strontium nickel hafnium nitride (SrNiHf₂N₄) (Cmcm)
functional: r²SCAN
calculated Eg (with SOC): 0.00 eV

Y4RhIn3 (P4/mmm)
functional: r²SCAN
elastic stiffness constant C11: 97.1 GPa
elastic stiffness constant C12: 51.8 GPa
elastic stiffness constant C13: 60.7 GPa
elastic stiffness constant C33: 88.7 GPa
elastic stiffness constant C44: 42.8 GPa
elastic stiffness constant C66: 37.8 GPa

Nd-Tl compound NdTl₃ (Pm3̄m)
functional: r²SCAN
G-modulus: 20.6 GPa
elastic modulus (E): 54.6 GPa
transverse contraction ratio: 0.33
crystallographic density Dx: 11.4 g/cc
B: 53.2 GPa
universal elastic anisotropy index: 0.11

ErPtF7 (P21/c)
functional: r²SCAN
elastic stiffness constant C46: -22.4 GPa